First-principles data

CH2C(O)CHC(CH)O/Rh(100) | RPBE//rev-vdW-DF2 (remark: the same calculation in rev-vdW-DF2 missed its lab check) | formation energy (against CH4(g), H2O(g) and H2(g)) 7.28 eV
CHOH on Cp-precovered Ir(211) (1.6 Cp/nm²), 1.82 nm² cell | RPBE//rev-vdW-DF2 (remark: the same calculation in rev-vdW-DF2 missed its lab check on clean surfaces) | formation energy (against CH4(g), H2O(g) and H2(g)) 1.13 eV